{"formula": "substrate-free Hf0.5Zr0.5O2 film with a thickness of 6 cation layers, cut parallel to the (010) plane of the polar Pca21 crystal", "case": "polar axis along c, Hf and Zr occupying alternate planes, 2×1 surface supercell, bare, 2 Y dopant(s) on Hf sites + 1 O vacancy per 53 Å², dopants in the central layers of the film", "xc": "one-shot HSE06 on r2SCAN+rVV10 orbitals and geometries", "remark": "not checked against measurements; includes a rearrangement of a face", "solution energy relative to bixbyite Y2O3 and monoclinic HfO2 [eV per Y]": -0.142}
{"formula": "suspended 6-cation-layer-thick TiO2 membrane cut parallel to the (101) plane of anatase (I41/amd)", "case": "2×1 cell, bare, 2 Y_Ti + 1 V_O per 39 Å² cell, dopants in the second cation layer", "xc": "r2SCAN+rVV10", "remark": "not checked against measurements", "solution energy (taking up bixbyite Y2O3 and giving off rutile TiO2) [eV per Y]": 0.832, "Δ(E_vac,near − E_vac,far) on doping (faces near to and far from the dopants) [eV]": -0.45}